## OH-terminated α-Al₂O₃(0001) with a bridging-OH coverage of 15.3 per nm², reaction O-H* + O-Zr(NMe2)3* → (O)2Zr(NMe2)2* + HNMe2 (later ligand exchange; following O-H* + Zr(NMe2)4 → O-Zr(NMe2)3* + HNMe2; the grafted Zr is bonded to one O and two OH of the surface), 1.37 nm² simulation cell
transition-state theory on RPBE//r2SCAN+rVV10 results
remark: r2SCAN+rVV10 missed its lab check on barriers; the products lie above the transition state
log10 of the rate constant of crossing the barrier in s⁻¹ (100 °C): 11.4
log10 of the rate constant of crossing the barrier in s⁻¹ (200 °C): 11.6
log10 of the rate constant of crossing the barrier in s⁻¹ (300 °C): 11.8
log10 of the rate constant of crossing the barrier in s⁻¹ (400 °C): 11.9

## HCl-mediated In–N bond scission in aqueous [In(OH)₃–NH₂]⁻ (cluster model for InN in alkaline media), 3 additional explicit water molecules, 1 M preassociated etchant, incoming ligand binds to the metal first
ωB97M-V/C-PCM//B3LYP-D4 results
remark: this method missed its lab check; the change with temperature is unreliable; the metal has fewer neighbors than in many solids, so may react far more easily than its film; the metal may hold too few waters; ωB97M-V's barriers on metals are below measured ones
log10 of the Eyring rate per bond in s⁻¹ (80 °C, 1 mol/L of preassociated etchant): 7.2

## beta-gallium oxide, vacant O site (VO), at the O site with 3 Ga neighbors (average distance 1.87 Å), spin moment 1 μB in the +1 charge state and 0 μB in the 0 charge state, with the +1 charge state in a metastable structure
DD-r2SCAN results
remark: one charge is never the lowest (negative U)
transition level above valence band (+1/0): 2.80 eV
transition level below conduction band (+1/0): 2.74 eV

## amorphous indium gallium zinc oxide with an atomic ratio of In:Ga:Zn = 1:3:2, O atom (neighbours Ga at 1.88 Å (which has 5 O), Zn at 1.91 Å (4 O), Ga at 2.00 Å (5 O), In at 2.19 Å (6 O)), sample 3, generated by quenching, no defect introduced, smeared by 1 eV, energy axis anchored to the peak position measured for ZnO
r2SCAN with a full core hole results
remark: such values missed their lab check; a learned potential made the glass
onset of the O K-edge absorption (where the cross-section reaches 0.25 Mb): 532.99 eV
centroid of the O K-edge absorption (over 528 to 548 eV): 538.99 eV
peak energy of the O K-edge absorption (1st of 2 peaks): 535.3 eV
peak energy of the O K-edge absorption (2nd of 2 peaks): 541.0 eV

## gas-phase reaction Zr(NMe2)4(NHMe2) → Zr(NMe2)4 + HNMe2
ωB97M-V//PBE0-D3(BJ) results
remark: not checked against measurements
bond dissociation enthalpy at 298 K: 62.8 kJ/mol
Gibbs energy of reaction at 298 K and 1 bar: 7 kJ/mol
Gibbs energy of reaction at 500 K and 1 bar: -31 kJ/mol
Gibbs energy of reaction at 700 K and 1 bar: -67 kJ/mol

## near-interfacial V_O defect with one N atom added, a-SiO₂ on a-InGaZnO₄, 0.7 angstroms inside the InGaZnO₄ (amorphous) from interface 2
HSE06 results
remark: one site in one model
net spin moment (charge state 0): 1 μB
length of the N atom's shortest bond, to Si (charge state 0): 1.737 Å
intrinsic atomic orbital (IAO) charge of the N atom (charge state 0): -0.86 e
largest Hirshfeld spin of one atom, on N (charge state 0): 0.79 μB

## tetragonal perovskite barium titanate, B incorporated on the O sublattice (BO), Wyckoff 1b site with 2 Ti neighbours, mean distance 2.05 Å, under the most favourable growth conditions, Δμ_B = -0.75 eV and Δμ_O = -4.61 eV relative to the elemental phases
r2SCAN with HSE06 band edges results
remark: the perfect host is probably unstable at 0 K; an unsure finite-size correction; not checked against measurements
formation energy with Fermi level at valence band top (charge +5): -12.01 eV

## β-Si₃N₄(0001) with surface group densities of 6.0 nm⁻² (OH) and 6.0 nm⁻² (NH), reaction O-H* + Ru(EtCp)(NC4H4) → O-Ru(EtCp)* + pyrrole (Ru(EtCp)(NC4H4) = (ethylcyclopentadienyl)(pyrrolyl)ruthenium), 1.50 nm² surface unit cell, gas-phase pressure of 10 Pa
transition-state theory on rev-vdW-DF2//r2SCAN+rVV10 results
remark: not checked against measurements; the slab has a lower form
Arrhenius activation energy of desorption of the gaseous product (250 °C): 0.91 eV
log10 of the rate constant of desorption of the gaseous product in s⁻¹ (250 °C): 8.9

## rhombohedral antimony telluride, interstitial W atom (Wᵢ)
DD-RSH-CAM results
remark: this charge state isn't settled
distance from the W atom to its nearest neighbour, Sb (charge +2): 2.75 Å

## α-quartz silica in P3₂21, vacancy–H complex (Va_Si–Hᵢ), charge -2, spin 1/2, about C1 symmetry, nucleus: O with 1 H at 1.40 Å and 1 Si at 1.55 Å, 2.77 Å from the atom with the most spin
HSE06 results
isotropic ¹⁷O hyperfine coupling a: -6.08 MHz
axial ¹⁷O hyperfine coupling b (A∥ = a + 2b): -3.26 MHz
quadrupole coupling eQVzz/h of ¹⁷O: -2.85 MHz
field-gradient asymmetry η: 0.60
net spin on the atom (in its Voronoi cell): 0.017 electrons
net s spin on the atom (in its PAW sphere): 0.001 electrons

## an O vacancy with 2 N in place of 2 O beside it near the interface of amorphous HfO2 on amorphous In2O3, 5.4 Å into the amorphous HfO2 from interface 1
r2SCAN results
remark: one site in one model; one charge is only metastable; a nearby site is lower; a lower state of another sort isn't counted; includes a wider rearrangement of the stack; the same calculation in HSE06 missed its lab check
transition level above valence band of amorphous In2O3 (+2/+1): 3.24 eV
transition level above valence band of amorphous In2O3 (+2/0): 1.98 eV

## neutral Si atom interacting with a neutral Tl atom in vacuum, lowest state found, classical two-body scattering using the repulsive portion of V(R), COM collision energy
scalar-relativistic Hartree-Fock results
remark: not checked against measurements
momentum-transfer cross section (at 100 eV): 4.23 Å²
momentum-transfer cross section (at 300 eV): 2.61 Å²
momentum-transfer cross section (at 1000 eV): 1.38 Å²
momentum-transfer cross section (at 3000 eV): 0.689 Å²

## diamond cubic silicon, Ge–Zn complex (GeSi–ZnSi), charge +1, spin 3/2, about C3v symmetry, nucleus: Zn with 3 Si at 2.44 to 2.45 Å and 1 Ge at 2.49 Å, part of the defect and with the most spin
PBEsol on HSE06 geometries results
remark: the ground state is unsure; probably depends on the cell's size; sensitive to the k-mesh
quadrupole coupling eQVzz/h of ⁶⁷Zn: 5.22 MHz
net spin on the atom (in its Voronoi cell): 0.241 electrons

## ring cleavage of surface-bound cyclo[CCCH(O)CHCHCH] to give the open-chain species CHCHCHCCCHO* on Ir(211)
harmonic transition-state theory on r2SCAN+rVV10//rev-vdW-DF2 results
remark: the same calculation in rev-vdW-DF2 missed its lab check on barriers
log10 of the forward rate constant in s⁻¹ (200 °C): 4.7
log10 of the forward rate constant in s⁻¹ (300 °C): 6.2
log10 of the forward rate constant in s⁻¹ (400 °C): 7.3
log10 of the backward rate constant in s⁻¹ (300 °C): 2.8

## neutral Pt atom interacting with a neutral Au atom in vacuum, lowest electronic state found, head-on collision, vs. center-of-mass energy
scalar-relativistic Hartree-Fock results
remark: not checked against measurements; lacks spin-orbit coupling, which matters here
distance of closest approach (at 1 eV): 2.158 Å
distance of closest approach (at 3 eV): 2.026 Å
distance of closest approach (at 10 eV): 1.810 Å
distance of closest approach (at 30 eV): 1.568 Å
distance of closest approach (at 100 eV): 1.281 Å

## hydroxylated MgO(111) substrate with 13.1 × 10¹⁴ bridging OH groups/cm², C atom (bonded to 3 H and Al; one of 2 alike) of intact adsorbed AlMe2Cl, adsorbate coverage of 1.09 per nm²
r2SCAN ΔSCF on r2SCAN+rVV10 geometries results
remark: its lab check passed, but had no case like this
core-level C 1s binding energy (from the vacuum level of the adsorbate-free surface, calibrated to one measured line): 286.54 eV